Simulation summary

When a (10-11)-oriented film of Cr<sub>2</sub>Pd<sub>2</sub>C (film thickness ~7 Å, plane indexed on the ordered lattice, Ti replacing the outermost Cr atoms) is calculated with PBEsol+DMFT, the long-time d-shell moment in the paramagnet (maximum over sites) is 0.405 μB, the largest equal-time local magnetic moment of any d shell is 1.990 μB and the effective mass enhancement is 1.276.